Calculated properties

A neutral Se interstitial in Cd8Se5Te3 (P3m1) (48-atom cell, from the pure elements) was studied in MACE-MPA-0+D3(BJ) (machine-learned potential), where its energy of formation equals 1.12 eV.